crystal	space group	functional	remark	result
HfPtPdZn	I$\bar{4}$m2	HSE06	-	stiffness matrix element C13 155.7 GPa; stiffness matrix element C33 272.6 GPa; stiffness matrix element C44 81.85 GPa; polycrystalline Poisson's ratio ν (Hill average) 0.357
CdSnGe$_{2}$O$_{6}$	R3	rVV10	doubtful: it relaxed to a cell whose proportions differ from the given one's by over 8%	stiffness matrix element C13 38.82 GPa; stiffness matrix element C33 37.26 GPa; stiffness matrix element C44 10.03 GPa; polycrystalline Poisson's ratio ν (Hill average) 0.320
CsLiCdSe$_{2}$	I$\bar{4}$m2	PBEsol	-	stiffness matrix element C13 14.33 GPa; stiffness matrix element C33 35.81 GPa; stiffness matrix element C44 13.00 GPa; polycrystalline Poisson's ratio ν (Hill average) 0.245; longitudinal wave velocity of the polycrystalline aggregate 3.008 km s⁻¹; aggregate shear-wave velocity V$_{S}$ 1.749 km s⁻¹
Pb$_{3}$Bi$_{2}$Te$_{6}$	R$\bar{3}$m	LDA	-	stiffness matrix element C13 31.99 GPa; stiffness matrix element C33 59.16 GPa; stiffness matrix element C44 41.47 GPa; polycrystalline Poisson's ratio ν (Hill average) 0.242
MgV$_{2}$Rh$_{3}$	P4/mmm	PBEsol	-	stiffness matrix element C13 144.8 GPa; stiffness matrix element C33 238.4 GPa; stiffness matrix element C44 100.5 GPa; largest local magnetic moment (spin contribution) 0.096 μB; polarization-averaged intraband plasma energy 5.026 eV; ħω_p,ab 5.394 eV
stannite Ag$_{2}$ZnSiS$_{4}$	-	PBEsol	-	stiffness matrix element C13 64.94 GPa; stiffness matrix element C33 106.8 GPa; stiffness matrix element C44 28.70 GPa; polycrystalline Poisson's ratio ν (Hill average) 0.360; longitudinal wave velocity of the polycrystalline aggregate 4.796 km s⁻¹; aggregate shear-wave velocity V$_{S}$ 2.244 km s⁻¹
ZrTaC	R3m	PBEsol	-	stiffness matrix element C13 116.0 GPa; stiffness matrix element C33 309.2 GPa; stiffness matrix element C44 22.67 GPa; polarization-averaged intraband plasma energy 4.683 eV; ħω_p,ab 4.399 eV; bare c-axis plasma frequency ω$_{p}$,c 5.204 eV
ScSeF	P4/nmm	PBEsol	-	stiffness matrix element C13 73.97 GPa; stiffness matrix element C33 175.7 GPa; stiffness matrix element C44 52.99 GPa; polycrystalline Poisson's ratio ν (Hill average) 0.284; longitudinal wave velocity of the polycrystalline aggregate 5.930 km s⁻¹; aggregate shear-wave velocity V$_{S}$ 3.259 km s⁻¹
AgLiIn$_{2}$Se$_{4}$	I$\bar{4}$	PBEsol	-	stiffness matrix element C13 36.34 GPa; stiffness matrix element C33 53.41 GPa; stiffness matrix element C44 19.70 GPa; polycrystalline Poisson's ratio ν (Hill average) 0.351; longitudinal wave velocity of the polycrystalline aggregate 3.392 km s⁻¹; aggregate shear-wave velocity V$_{S}$ 1.625 km s⁻¹
NbRuIr$_{2}$	P4/mmm	PBEsol	-	stiffness matrix element C13 245.3 GPa; stiffness matrix element C33 507.6 GPa; stiffness matrix element C44 253.1 GPa; polarization-averaged intraband plasma energy 6.297 eV; ħω_p,ab 6.139 eV; bare c-axis plasma frequency ω$_{p}$,c 6.600 eV
GeV$_{2}$S$_{4}$Se$_{2}$	P$\bar{3}$m1	rVV10	-	stiffness matrix element C13 15.89 GPa; stiffness matrix element C33 43.48 GPa; stiffness matrix element C44 11.46 GPa; largest local magnetic moment (spin contribution) 0.972 μB; polycrystalline Poisson's ratio ν (Hill average) 0.249
BaCdTe$_{2}$	I$\bar{4}$m2	PBEsol	-	stiffness matrix element C13 26.14 GPa; stiffness matrix element C33 69.74 GPa; stiffness matrix element C44 12.47 GPa; polycrystalline Poisson's ratio ν (Hill average) 0.315; longitudinal wave velocity of the polycrystalline aggregate 3.139 km s⁻¹; aggregate shear-wave velocity V$_{S}$ 1.632 km s⁻¹
MgSc$_{2}$SnN$_{4}$	I$\bar{4}$2m	HSE06	-	stiffness matrix element C13 122.7 GPa; stiffness matrix element C33 179.6 GPa; stiffness matrix element C44 78.94 GPa; polycrystalline Poisson's ratio ν (Hill average) 0.333; longitudinal wave velocity of the polycrystalline aggregate 7.076 km s⁻¹; aggregate shear-wave velocity V$_{S}$ 3.545 km s⁻¹
MgLu2GeO6	R-3	PBEsol	-	stiffness matrix element C13 44.37 GPa; stiffness matrix element C33 192.4 GPa; stiffness matrix element C44 60.27 GPa; polycrystalline Poisson's ratio ν (Hill average) 0.257; longitudinal wave velocity of the polycrystalline aggregate 5.212 km s⁻¹; aggregate shear-wave velocity V$_{S}$ 2.979 km s⁻¹
HfLu$_{2}$Au	P4/mmm	PBEsol	-	stiffness matrix element C13 70.31 GPa; stiffness matrix element C33 125.9 GPa; stiffness matrix element C44 60.37 GPa; polycrystalline Poisson's ratio ν (Hill average) 0.286; longitudinal wave velocity of the polycrystalline aggregate 3.296 km s⁻¹; aggregate shear-wave velocity V$_{S}$ 1.805 km s⁻¹
Be$_{5}$S$_{4}$Te	I$\bar{4}$m2	LDA	-	stiffness matrix element C13 61.75 GPa; stiffness matrix element C33 147.1 GPa; stiffness matrix element C44 75.73 GPa; polycrystalline Poisson's ratio ν (Hill average) 0.225; longitudinal wave velocity of the polycrystalline aggregate 7.279 km s⁻¹; aggregate shear-wave velocity V$_{S}$ 4.336 km s⁻¹
Mg$_{2}$Cd$_{2}$S$_{3}$Se	P3m1	PBEsol	-	stiffness matrix element C13 41.01 GPa; stiffness matrix element C33 84.33 GPa; stiffness matrix element C44 14.51 GPa; polycrystalline Poisson's ratio ν (Hill average) 0.366; longitudinal wave velocity of the polycrystalline aggregate 4.528 km s⁻¹; aggregate shear-wave velocity V$_{S}$ 2.081 km s⁻¹
ScGe$_{2}$TaO$_{8}$	I$\bar{4}$m2	PBEsol	-	stiffness matrix element C13 143.2 GPa; stiffness matrix element C33 464.7 GPa; stiffness matrix element C44 87.90 GPa; polycrystalline Poisson's ratio ν (Hill average) 0.317; longitudinal wave velocity of the polycrystalline aggregate 7.309 km s⁻¹; aggregate shear-wave velocity V$_{S}$ 3.783 km s⁻¹
MnIr8	I4/mmm	PBEsol	-	stiffness matrix element C13 237.3 GPa; stiffness matrix element C33 588.6 GPa; stiffness matrix element C44 277.7 GPa; largest local magnetic moment (spin contribution) 2.108 μB; polycrystalline Poisson's ratio ν (Hill average) 0.232; longitudinal wave velocity of the polycrystalline aggregate 5.585 km s⁻¹
NaLaTe$_{2}$	R$\bar{3}$m	PBEsol+D3(BJ)	-	stiffness matrix element C13 25.43 GPa; stiffness matrix element C33 42.26 GPa; stiffness matrix element C44 23.58 GPa; polycrystalline Poisson's ratio ν (Hill average) 0.268; longitudinal wave velocity of the polycrystalline aggregate 3.327 km s⁻¹; aggregate shear-wave velocity V$_{S}$ 1.874 km s⁻¹
InAl$_{5}$P$_{6}$	P3m1	PBEsol	-	stiffness matrix element C13 44.30 GPa; stiffness matrix element C33 165.4 GPa; stiffness matrix element C44 33.66 GPa; polycrystalline Poisson's ratio ν (Hill average) 0.286; calculated Vickers hardness (empirical relation) 6.246 GPa; longitudinal wave velocity of the polycrystalline aggregate 6.972 km s⁻¹
Ba2SrNa	P4mm	PBEsol	-	stiffness matrix element C13 8.73 GPa; stiffness matrix element C33 11.16 GPa; stiffness matrix element C44 10.48 GPa; polarization-averaged intraband plasma energy 2.161 eV; ħω_p,ab 2.367 eV; mean ρ$_{0}$ × λ over crystal directions 29.30 10⁻¹⁶ Ω m²
Lu$_{2}$ZnTiO$_{6}$	R$\bar{3}$	HSE06	-	stiffness matrix element C13 59.89 GPa; stiffness matrix element C33 180.4 GPa; stiffness matrix element C44 57.37 GPa; polycrystalline Poisson's ratio ν (Hill average) 0.293; longitudinal wave velocity of the polycrystalline aggregate 5.268 km s⁻¹; aggregate shear-wave velocity V$_{S}$ 2.850 km s⁻¹
Ta$_{3}$Ti$_{2}$CN$_{4}$	P3m1	PBEsol	-	stiffness matrix element C13 114.9 GPa; stiffness matrix element C33 801.3 GPa; stiffness matrix element C44 130.8 GPa; largest local magnetic moment (spin contribution) 0.323 μB; polycrystalline Poisson's ratio ν (Hill average) 0.248; longitudinal wave velocity of the polycrystalline aggregate 7.020 km s⁻¹
YLuO2H2	P-4m2	PBEsol	-	stiffness matrix element C13 81.21 GPa; stiffness matrix element C33 255.5 GPa; stiffness matrix element C44 76.48 GPa; polycrystalline Poisson's ratio ν (Hill average) 0.257; longitudinal wave velocity of the polycrystalline aggregate 5.878 km s⁻¹; aggregate shear-wave velocity V$_{S}$ 3.361 km s⁻¹
Fr2ZnH4	I4/mmm	PBEsol	-	stiffness matrix element C13 7.55 GPa; stiffness matrix element C33 24.96 GPa; stiffness matrix element C44 8.68 GPa; polycrystalline Poisson's ratio ν (Hill average) 0.185; longitudinal wave velocity of the polycrystalline aggregate 2.253 km s⁻¹; aggregate shear-wave velocity V$_{S}$ 1.400 km s⁻¹
HgGaCl	P3m1	r2SCAN+rVV10	-	stiffness matrix element C13 18.92 GPa; stiffness matrix element C33 21.23 GPa; stiffness matrix element C44 10.28 GPa; polycrystalline Poisson's ratio ν (Hill average) 0.415; longitudinal wave velocity of the polycrystalline aggregate 2.055 km s⁻¹; aggregate shear-wave velocity V$_{S}$ 0.782 km s⁻¹
BaPbTe$_{2}$	R$\bar{3}$m	LDA	-	stiffness matrix element C13 34.39 GPa; stiffness matrix element C33 59.40 GPa; stiffness matrix element C44 36.97 GPa; polycrystalline Poisson's ratio ν (Hill average) 0.280; longitudinal wave velocity of the polycrystalline aggregate 3.186 km s⁻¹; aggregate shear-wave velocity V$_{S}$ 1.761 km s⁻¹
SrGa$_{2}$SiN$_{4}$	I$\bar{4}$2m	PBEsol	-	stiffness matrix element C13 125.9 GPa; stiffness matrix element C33 132.1 GPa; stiffness matrix element C44 109.0 GPa; polycrystalline Poisson's ratio ν (Hill average) 0.285; longitudinal wave velocity of the polycrystalline aggregate 6.778 km s⁻¹; aggregate shear-wave velocity V$_{S}$ 3.716 km s⁻¹
KCdP	P6$_{3}$/mmc	GAM	-	stiffness matrix element C13 6.94 GPa; stiffness matrix element C33 31.79 GPa; stiffness matrix element C44 11.53 GPa; polycrystalline Poisson's ratio ν (Hill average) 0.225; longitudinal wave velocity of the polycrystalline aggregate 3.878 km s⁻¹; aggregate shear-wave velocity V$_{S}$ 2.311 km s⁻¹
InAl$_{3}$Se$_{4}$	P6$_{3}$mc	rVV10	-	stiffness matrix element C13 11.86 GPa; stiffness matrix element C33 38.34 GPa; stiffness matrix element C44 8.33 GPa; polycrystalline Poisson's ratio ν (Hill average) 0.271
Ti$_{5}$Cu$_{3}$	P$\bar{4}$m2	PBEsol	-	stiffness matrix element C13 76.98 GPa; stiffness matrix element C33 264.7 GPa; stiffness matrix element C44 47.29 GPa; largest local magnetic moment (spin contribution) 0.280 μB; polycrystalline Poisson's ratio ν (Hill average) 0.306; longitudinal wave velocity of the polycrystalline aggregate 5.862 km s⁻¹